Calculated properties

Q: What does HSE06 on r²SCAN geometries give for an In atom (bonded to 5 O; 2.94 Å from the defect) at an O vacancy with one H 2.6 Å away (charge -1; as H on metal; the missing O was bonded to 3 In; the metals nearest to the vacant site are In at 1.9 Å, In at 2.2 Å, In at 2.3 Å, In at 2.9 Å and Zn at 3.2 Å) in amorphous In-Ga-Zn oxide (In:Ga:Zn = 10:1:1) (remark: such values missed their lab check, which had only other elements; a learned potential made the glass; it may ionize in a larger cell; metals trap two of the electrons, and in HSE06 such forms are almost never as stable as charge +1)?
A: The C_Q(¹¹⁵In) is -194 MHz.

Task: estimate the r2SCAN result for an In atom (bonded to 6 O; 3.13 Å from the defect) at an O vacancy (charge 0; the missing O was bonded to 2 In and 1 Ga; nearest metals Ga at 1.6 Å, In at 2.0 Å, In at 2.6 Å, In at 3.1 Å and In at 3.4 Å) in In-Ga-O in the amorphous phase (In:Ga at. ratio 2:1) (remark: such values missed their lab check, which had only other elements; a learned potential made the glass).
Answer: C_Q(¹¹⁵In) 258 MHz and asymmetry ηQ of the quadrupole coupling tensor 0.52

Task: estimate the LAK on r²SCAN geometries result for an In atom (bonded to 5 O; 2.47 Å from the defect) at an O vacancy with two H 3.6 and 3.9 Å away (charge +2; as one H on metal and a hydroxyl; the missing O was bonded to 1 In and 3 Zn; the metals nearest to the vacant site are Zn at 1.7 Å, Zn at 2.2 Å, Zn at 2.2 Å, In at 2.5 Å and Zn at 3.0 Å) in amorphous multicomponent oxide with In, Ga and Zn cations in a mole ratio of 2:1:3 (remark: such values missed their lab check, which had only other elements; a learned potential made the glass).
Answer: C_Q(¹¹⁵In) 385 MHz

Task: estimate the HSE06 on r²SCAN geometries result for an In atom (bonded to 5 O; 3.88 Å from the defect) at interstitial H (charge -1; as a hydroxyl; nearest metals Zn at 2.4 Å, In at 2.5 Å, Zn at 2.7 Å, In at 2.9 Å and In at 3.0 Å) in amorphous In-Ga-Zn oxide (In:Ga:Zn = 2:1:2) (remark: such values missed their lab check, which had only other elements; a learned potential made the glass; it may ionize in a larger cell; metals trap two of the electrons, and in HSE06 such forms are almost never as stable as charge +1).
Answer: C_Q(¹¹⁵In) 297 MHz

Q: What does HSE06 on r²SCAN geometries give for an In atom (bonded to 5 O; 3.30 Å from the defect) at an O vacancy holding two H (charge 0; as two H on metals; the missing O was bonded to 1 In, 1 Ga and 2 Zn; nearest metals Zn at 1.9 Å, Zn at 2.0 Å, In at 2.2 Å, Ga at 2.3 Å and Ga at 3.6 Å) in amorphous multicomponent oxide with In, Ga and Zn cations in a mole ratio of 1:4:1 (remark: such values missed their lab check, which had only other elements; a learned potential made the glass; includes a lasting rearrangement of the glass)?
A: The C_Q(¹¹⁵In) is -152 MHz.

Q: What does LAK on r²SCAN geometries give for an In atom (bonded to 6 O; 2.81 Å from the defect) at interstitial H (charge +1; as a hydroxyl; nearest metals In at 2.4 Å, In at 2.6 Å, Zn at 2.8 Å, In at 2.8 Å and In at 2.8 Å) in In-Zn-O in the amorphous phase (In:Zn at. ratio 5:1) (remark: such values missed their lab check, which had only other elements; a learned potential made the glass)?
A: The C_Q(¹¹⁵In) is 166 MHz.

Task: estimate the HSE06 on r²SCAN geometries result for an In atom (bonded to 6 O at 2.01 to 2.59 Å) in amorphous multicomponent oxide with In, Ga and Zn cations in a mole ratio of 2:3:1 (defect-free, melt-quenched sample 8) (remark: such values missed their lab check, which had only other elements; a learned potential made the glass).
Answer: C_Q(¹¹⁵In) -267 MHz

Task: estimate the HSE06 on r²SCAN geometries result for an In atom (bonded to 5 O; 3.86 Å from the defect) at an O vacancy with one H 2.0 Å away (charge -1; as H on metal; the missing O was bonded to 3 In; the metals nearest to the vacant site are In at 1.7 Å, In at 1.7 Å, In at 2.2 Å, Ga at 3.6 Å and Ga at 3.6 Å) in amorphous multicomponent oxide with In, Ga and Zn cations in a mole ratio of 3:1:2 (remark: such values missed their lab check, which had only other elements; a learned potential made the glass; metals trap two of the electrons, and in HSE06 such forms are almost never as stable as charge +1).
Answer: C_Q(¹¹⁵In) 251 MHz

Task: estimate the r2SCAN result for an In atom (bonded to 5 O at 2.11 to 2.27 Å) in amorphous multicomponent oxide with In, Ga and Zn cations in a mole ratio of 3:2:1 (defect-free, melt-quenched sample 7) (remark: such values missed their lab check, which had only other elements; a learned potential made the glass).
Answer: C_Q(¹¹⁵In) 176 MHz and asymmetry ηQ of the quadrupole coupling tensor 0.27

Q: What does HSE06 on r²SCAN geometries give for an In atom (bonded to 6 O at 2.08 to 2.29 Å) in In-Zn-O in the amorphous phase (In:Zn at. ratio 2:1) (defect-free, melt-quenched sample 3) (remark: such values missed their lab check, which had only other elements; a learned potential made the glass)?
A: The C_Q(¹¹⁵In) is -160 MHz.

Q: What does HSE06 on r²SCAN geometries give for an In atom (bonded to 5 O; 3.21 Å from the defect) at an O vacancy holding one H (charge -1; as H on metal; the missing O was bonded to 1 In and 2 Ga; nearest metals Ga at 1.6 Å, In at 1.7 Å, Ga at 2.1 Å, In at 3.5 Å and In at 3.6 Å) in amorphous multicomponent oxide with In, Ga and Zn cations in a mole ratio of 4:1:1 (remark: such values missed their lab check, which had only other elements; a learned potential made the glass; it may ionize in a larger cell; metals trap two of the electrons, and in HSE06 such forms are almost never as stable as charge +1; the sign means little, as η is near 1)?
A: The C_Q(¹¹⁵In) is 122 MHz.

Task: estimate the r2SCAN result for an In atom (bonded to 5 O and 1 H; to 5 O without the defect; 1.85 Å from the defect) at interstitial H (charge -1; as H on metal; nearest metals In at 1.8 Å, In at 1.9 Å, Zn at 2.9 Å, Zn at 3.0 Å and Zn at 3.2 Å) in In-Zn-O in the amorphous phase (In:Zn at. ratio 1:1) (remark: such values missed their lab check, which had only other elements; a learned potential made the glass; usually not the lowest form at this charge).
Answer: C_Q(¹¹⁵In) 202 MHz and asymmetry ηQ of the quadrupole coupling tensor 0.59

Q: What does LAK on r²SCAN geometries give for an In atom (bonded to 4 O and 1 H; to 5 O without the defect; 1.98 Å from the defect) at an O vacancy holding one H (charge -1; as H on metal; the missing O was bonded to 1 In, 1 Ga and 1 Zn; nearest metals Ga at 1.7 Å, Zn at 1.7 Å, In at 2.4 Å, Ga at 2.6 Å and In at 2.9 Å) in amorphous form of InGaZnO4 (remark: such values missed their lab check, which had only other elements; a learned potential made the glass; it may ionize in a larger cell; metals trap two of the electrons, and in HSE06 such forms are almost never as stable as charge +1)?
A: The C_Q(¹¹⁵In) is -259 MHz.

Task: estimate the HSE06 on r²SCAN geometries result for an In atom (bonded to 5 O; to 4 O without the defect; 2.80 Å from the defect) at interstitial H (charge -1; as a hydroxyl; nearest metals In at 2.5 Å, In at 2.6 Å, In at 2.8 Å, In at 2.9 Å and In at 3.3 Å) in amorphous In2O3 (remark: such values missed their lab check, which had only other elements; a learned potential made the glass; it may ionize in a larger cell; metals trap two of the electrons, and in HSE06 such forms are almost never as stable as charge +1).
Answer: C_Q(¹¹⁵In) -198 MHz

Task: estimate the HSE06 on r²SCAN geometries result for an In atom (bonded to 5 O; to 4 O without the defect; 2.99 Å from the defect) at interstitial H (charge -1; as a hydroxyl; nearest metals In at 2.6 Å, In at 2.6 Å, In at 3.0 Å, In at 3.0 Å and Ga at 3.2 Å) in In-Ga-O in the amorphous phase (In:Ga at. ratio 3:1) (remark: such values missed their lab check, which had only other elements; a learned potential made the glass; it may ionize in a larger cell; metals trap two of the electrons, and in HSE06 such forms are almost never as stable as charge +1; includes a lasting rearrangement of the glass).
Answer: C_Q(¹¹⁵In) 323 MHz

Q: What does LAK on r²SCAN geometries give for an In atom (with a share of the trapped electrons; neighbours O at 2.08, 2.10, 2.15 and 2.20 Å; nearest metal In at 2.77 Å; 2.77 Å from the defect) at interstitial H (charge -1; as a hydroxyl; nearest metals Ga at 2.5 Å, In at 2.5 Å, In at 2.7 Å, In at 2.7 Å and In at 2.8 Å) in In-Ga-O in the amorphous phase (In:Ga at. ratio 1:1) (remark: such values missed their lab check, which had only other elements; a learned potential made the glass; it may ionize in a larger cell; metals trap two of the electrons, and in HSE06 such forms are almost never as stable as charge +1; includes a lasting rearrangement of the glass)?
A: The C_Q(¹¹⁵In) is -271 MHz and the asymmetry ηQ of the quadrupole coupling tensor is 0.79.

Task: estimate the r2SCAN result for an In atom (bonded to 6 O at 2.15 to 2.39 Å) in amorphous In-Ga-Zn oxide (In:Ga:Zn = 5:1:6) (defect-free, quenched sample 5) (remark: such values missed their lab check, which had only other elements; a learned potential made the glass).
Answer: C_Q(¹¹⁵In) 227 MHz and asymmetry ηQ of the quadrupole coupling tensor 0.56

Task: estimate the HSE06 on r²SCAN geometries result for an In atom (bonded to 6 O; 2.68 Å from the defect) at interstitial H (charge -1; as H on metal; nearest metals In at 1.8 Å, In at 2.3 Å, In at 2.7 Å, In at 3.0 Å and Ga at 3.2 Å) in amorphous multicomponent oxide with In, Ga and Zn cations in a mole ratio of 3:1:1 (remark: such values missed their lab check, which had only other elements; a learned potential made the glass; usually not the lowest form at this charge).
Answer: C_Q(¹¹⁵In) 185 MHz

Task: estimate the HSE06 on r²SCAN geometries result for an In atom (bonded to 5 O at 2.06 to 2.29 Å) in amorphous multicomponent oxide with In, Ga and Zn cations in a mole ratio of 1:3:2 (defect-free, melt-quenched sample 6) (remark: such values missed their lab check, which had only other elements; a learned potential made the glass; the sign means little, as η is near 1).
Answer: C_Q(¹¹⁵In) 205 MHz

Task: estimate the LAK on r²SCAN geometries result for an In atom (bonded to 5 O; 3.59 Å from the defect) at an O vacancy holding two H (charge 0; as two H on metals; the missing O was bonded to 2 Ga and 1 Zn; nearest metals Ga at 1.7 Å, Zn at 2.6 Å, Ga at 2.6 Å, Ga at 3.1 Å and Ga at 3.1 Å) in amorphous In-Ga-Zn oxide (In:Ga:Zn = 1:2:1) (remark: such values missed their lab check, which had only other elements; a learned potential made the glass; includes a lasting rearrangement of the glass).
Answer: C_Q(¹¹⁵In) -109 MHz